Calculated properties

La3Co4Ni2 [C2/m]; DFT-r2SCAN; Ni 3d orbital occupancy per atom 8.8; EF-referenced center of mass of the occupied Ni 3d partial DOS -2.16 eV
La₂CuAu₃Ga₄ [P4̄m2, No. 115]; DFT-r2SCAN; partial DOS of La 5d states at EF per eV and La atom 0.97; partial DOS of La 4f states at EF per eV and La atom 0.11; partial DOS of Cu 3d states at EF per eV and Cu atom 0.16; partial DOS of Au 5d states at EF per eV and Au atom 0.12; partial DOS of Ga 4s states at EF per eV and Ga atom 0.047; partial DOS of Ga 4p states at EF per eV and Ga atom 0.53